DFT results

[r2SCAN ΔSCF on r2SCAN+rVV10 geometries] W(110) (clean surface), surface W atom (bonded to 10 W, and to In of the adsorbate; level with the adsorbate-free surface's top heavy atom; one of 3 alike) beside reacted InCl3 (split into In (on W) and 3 × Cl (on W)), coverage 0.88 × 10¹⁴ cm⁻² (remark: its lab check passed, but had no case like this; other products may be lower): W 4f7/2 binding energy (referenced to the Fermi level, calibrated to one measured line) = 31.00 eV, W 4f7/2 binding energy shift relative to the substrate peak = -0.39 eV, W 4f7/2 XPS shift due to initial-state effects, measured from the substrate's own peak = -0.27 eV, final-state relaxation term in BE(W 4f7/2) − BE(substrate W 4f7/2) = -0.12 eV